Simulation summary

formula; space group; functional; remark; result
Ti3Al; No. 139; r2SCAN; -; "largest site-resolved magnetic moment 0.59 μB; magnetic polarization J 0.00 T; absolute DOS spin polarization at EF 0.00 %"
NbCu2Au15In2; No. 12; HSE06; -; "largest site-resolved magnetic moment 0.24 μB; magnetic polarization J 0.01 T"
Pd15Se2; No. 47; r2SCAN; the magnetic order is undecided; "largest site-resolved magnetic moment 0.44 μB; magnetic polarization J 0.14 T; absolute DOS spin polarization at EF 47 %; energy gain of the FM state over the most stable alternative spin configuration 0.0 meV per magnetic atom"
LiNb8O16; P-1; r²SCANh; -; "largest site-resolved magnetic moment 0.06 μB; magnetic polarization J 0.03 T"
Lu3GeV8O24; No. 1; HSE06; -; "largest site-resolved magnetic moment 0.75 μB; magnetic polarization J 0.00 T; energy gain of the FM state over the most stable alternative spin configuration -3 meV per magnetic atom"
Ba2BiCuO6; No. 225; r²SCAN+U; -; "largest site-resolved magnetic moment 0.79 μB; magnetic polarization J 0.00 T; absolute DOS spin polarization at EF 0.00 %; energy gain of the FM state over the most stable alternative spin configuration -94 meV per magnetic atom"
ZrBi3; No. 140; r²SCAN+D4; the magnetic order is undecided; "largest site-resolved magnetic moment 0.23 μB; magnetic polarization J 0.03 T; absolute DOS spin polarization at EF 5 %; energy gain of the FM state over the most stable alternative spin configuration 1 meV per magnetic atom"
Zr2Mn2FeSi; Cmcm; r2SCAN; -; "largest site-resolved magnetic moment 2.70 μB; magnetic polarization J 0.00 T; absolute DOS spin polarization at EF 0.00 %; energy gain of the FM state over the most stable alternative spin configuration -28 meV per magnetic atom"
Gd8AgGa7O24; No. 11; r2SCAN; the magnetic order is undecided; "largest site-resolved magnetic moment 6.87 μB; magnetic polarization J 0.00 T; energy gain of the FM state over the most stable alternative spin configuration -2 meV per magnetic atom"
CsNiV3O9; No. 188; PBEsol; the magnetic order is undecided; "largest site-resolved magnetic moment 1.45 μB; magnetic polarization J 0.10 T; energy gain of the FM state over the most stable alternative spin configuration -1 meV per magnetic atom"
FeNi3Pt2; No. 65; r2SCAN; -; "largest site-resolved magnetic moment 3.32 μB; magnetic polarization J 0.98 T; absolute DOS spin polarization at EF 46 %; energy gain of the FM state over the most stable alternative spin configuration 56 meV per magnetic atom"
KTi9Nb3Al2Sn2Bi2; No. 12; r2SCAN; the magnetic order is undecided; "largest site-resolved magnetic moment 0.91 μB; magnetic polarization J 0.00 T; absolute DOS spin polarization at EF 0.00 %; energy gain of the FM state over the most stable alternative spin configuration -3 meV per magnetic atom"